Calculated properties

Al (Fm-3m, #225), Ar interstitial migration, kick-out geometry at rest (Ar replaces Al, which is ejected), at the highest saddle point of 3D diffusion, 7 nearest-neighbour Al, Al host atoms relaxed off their sites by r²SCAN -> shortest argon-aluminum distance 2.39 Å, distance from Ar to the nearest ideal Al lattice site (vacant) 0.97 Å